| Crystal | Symmetry | Functional | Remark | ΔHf [eV per atom] |
|---|---|---|---|---|
| CuAlSTe | Cc | rSCAN | doubtful: it includes the strain energy of another functional's geometry | -0.67 |
| tetragonal Ir4RhAl5 | P4/m | LDA | doubtful: it includes the strain energy of another functional's geometry | -1.01 |
| trigonal Ta2ZrCN2 | P3m1 | PET-MAD-S 1.6 (machine-learned potential) | - | -1.17 |
| orthorhombic Hf2ZrTiN4 | Pmmm | TM | doubtful: it includes the strain energy of another functional's geometry | -1.85 |
| trigonal In3NPSb | P3m1 | WC | doubtful: it includes the strain energy of another functional's geometry | 0.15 |
| rhombohedral ordered CaSe0.25Te0.75 | R3m | r²SCAN | - | -1.72 |
| trigonal TiTa2W3N6 | P3m1 | r²SCAN | - | -0.84 |
| hexagonal Os2N | P63/mmc | PBEsol | - | 0.65 |